CrNi₆Zn (P4/mmm, no. 123) was studied in r²SCAN, where its bulk modulus equals 195 GPa.
Within r²SCAN, WNiRh2 (Pmmn) is found to have a bulk modulus of 294 GPa.
Tl₃VO₄ (Imm2, no. 44) was studied in r²SCAN, where its bulk modulus equals 27 GPa.
Within r²SCAN, Y5InGa2 (I4/mcm) is found to have a bulk modulus of 60 GPa.
Ba2ZnGeO (P21/m) was studied in r²SCAN+rVV10, where its bulk modulus equals 48 GPa.
Within r²SCAN, CaGe₃Se₄ (Pm, no. 6) is found to have a bulk modulus of 37 GPa.
Cr2Ni3B6 (Amm2) was studied in r²SCAN, where its bulk modulus equals 250 GPa.
MnAlSi (Pnma) was studied in r²SCAN, where its bulk modulus equals 191 GPa.